DFT results

| formula | case | method | remark | depth of the Fermi level below the VBM (pristine host, same hole density, compensating jellium) [eV] |
|---|---|---|---|---|
| 2H-WS2 (P63/mmc) substitutionally doped with phosphorus to 5.7×10²⁰ cm⁻³ (1.56% of the sulfur sites) | layered bulk, neutral dopants in a periodic supercell, undoped r2SCAN+rVV10 lattice parameters, without SOC | HSE06 on r2SCAN+rVV10 geometries | not checked against measurements | 0.395 |